Calculated properties

Within PBE0-D3(BJ)/SMD//B3LYP-D4, the hydrolytic ring opening of the silicon nitride model cluster SiF2NH(SiH2NH)2 at the Si–N bond of SiF2-NH with H3PO4 assistance in aqueous solution (associative attack at 1 molar etchant, with 3 more water molecules included explicitly) (remark: this method missed its lab check) is found to have a Gibbs free energy of the reactant complex relative to the separated reactants at 25 °C of 25.0 kJ mol⁻¹, a ΔG of the first intermediate (adduct) vs. separated reactants at 25 °C of 25.3 kJ mol⁻¹, a relative Gibbs energy of TS2 (hydrogen transfer, 25 °C, separated reactants as zero) of 27.7 kJ mol⁻¹, a Gibbs free energy change from the separated reactants to the second intermediate, an adduct, at 25 °C of 7.3 kJ mol⁻¹, a G(TS3, Si-O forming) − G(separated reactants) at 25 °C of 41.8 kJ mol⁻¹ and a G(INT3, adduct) − G(separated reactants) at 25 °C of 9.8 kJ mol⁻¹.

Within r2SCAN-D4/SMD//B3LYP-D4, water-induced Zr–O bond scission in aqueous Zr(OH)3-OZr(OH)3 (a molecular model of ZrO2) (neat H₂O, hydrolytic route, 2 added explicit H₂O) (remark: this method missed its lab check; includes the metal's uptake of water; the metal may hold too few waters; forms with a further bridge, which can be much lower, were left out) is found to have a Gibbs free energy of the reactant complex relative to the separated reactants at 25 °C of -61.0 kJ mol⁻¹ and a Gibbs free energy change from the separated reactants to the product complex at 25 °C of -16.6 kJ mol⁻¹.

Within r2SCAN-D4/SMD//B3LYP-D4, the cleavage of the Si-N bond in SiF3-N(SiH3)2 (a Si3N4 model cluster) by aqueous F⁻ (associative attack at 1 molar etchant, with 4 more water molecules included explicitly) (remark: this method missed its lab check) is found to have a Gibbs free energy of the reactant complex relative to the separated reactants at 25 °C of 30.1 kJ mol⁻¹, a ΔG of the first intermediate (adduct) vs. separated reactants at 25 °C of -33.7 kJ mol⁻¹, a Gibbs free energy of TS2 (Si–O bond formation) relative to the separated reactants at 25 °C of -9.4 kJ mol⁻¹, a Gibbs free energy change from the separated reactants to the second intermediate, an adduct, at 25 °C of -23.9 kJ mol⁻¹, a TS3 Gibbs energy vs. free reactants (3 H transfers, 25 °C) of 5.3 kJ mol⁻¹ and a G(INT3, adduct) − G(separated reactants) at 25 °C of -37.8 kJ mol⁻¹.

Within r2SCAN-D4/SMD//B3LYP-D4, F⁻ attack on a Zr(OH)3-OZr(OH)3 cluster representing ZrO2 with Zr–O bond rupture in aqueous medium (no additional explicit waters, 1 M etchant, path with the incoming group binding the metal first) (remark: this method missed its lab check; includes the metal's uptake of water; the metal may hold too few waters; with so few waters the separated reactants lie too high, so the etchant seems too reactive; forms with a further bridge, which can be much lower, were left out) is found to have a Gibbs free energy of the reactant complex relative to the separated reactants at 25 °C of -58.2 kJ mol⁻¹, a free energy of the Zr–F bond-forming transition state TS1 relative to the isolated reactants at 25 °C of -42.8 kJ mol⁻¹, a ΔG of the intermediate vs. separated reactants (bond intact, new ligand other than H2O on the metal, 25 °C) of -107.2 kJ mol⁻¹, a Gibbs free energy change ΔG on going from the separated reactants to the second TS (Zr–O scission) at 25 °C of -20.3 kJ mol⁻¹ and a Gibbs free energy change from the separated reactants to the product complex at 25 °C of -21.7 kJ mol⁻¹.